Computed values

amorphous In-Ga-Zn oxide (In:Ga:Zn = 5:1:6), O atom (bonded to 3 In and 1 Zn; 2.60 Å from the defect) at interstitial H (charge -1; as H on metal; nearest metals In at 1.9 Å, In at 1.9 Å, In at 2.8 Å, Zn at 3.0 Å and Zn at 3.2 Å)
functional: DFT-r2SCAN
remark: such values missed their lab check; a learned potential made the glass; usually not the lowest form at this charge
quadrupole coupling C_Q of ¹⁷O: -1.50 MHz
field-gradient asymmetry η: 0.67

amorphous In-Zn oxide (In:Zn = 2:1), O atom (bonded to 3 In and 1 Zn; 2.79 Å from the defect) at interstitial H (charge +1; as a hydroxyl; nearest metals In at 2.6 Å, Zn at 2.6 Å, In at 2.7 Å, In at 3.1 Å and In at 3.2 Å)
functional: LAK on r2SCAN geometries
remark: such values missed their lab check; a learned potential made the glass; includes a lasting rearrangement of the glass
quadrupole coupling C_Q of ¹⁷O: -3.48 MHz

amorphous In-Zn oxide (In:Zn = 1:2), O atom (bonded to 3 In and 1 Zn; 3.25 Å from the defect) at an O vacancy (charge +2; the missing O was bonded to 3 In and 1 Zn; nearest metals In at 2.3 Å, Zn at 2.5 Å, In at 2.7 Å, In at 3.2 Å and In at 3.3 Å)
functional: DFT-r2SCAN
remark: such values missed their lab check; a learned potential made the glass
quadrupole coupling C_Q of ¹⁷O: -1.57 MHz
field-gradient asymmetry η: 0.89

a-InGaZnO (In:Ga:Zn = 1:3:2), O atom (bonded to 1 In and 3 Zn; 2.68 Å from the defect) at an O vacancy holding one H (charge +1; as H on metal; the missing O was bonded to 1 Ga and 3 Zn; nearest metals Ga at 1.7 Å, Zn at 2.1 Å, Zn at 2.1 Å, Zn at 2.3 Å and Ga at 3.0 Å)
functional: LAK on r2SCAN geometries
remark: such values missed their lab check; a learned potential made the glass; the sign means little, as η is near 1
quadrupole coupling C_Q of ¹⁷O: -2.22 MHz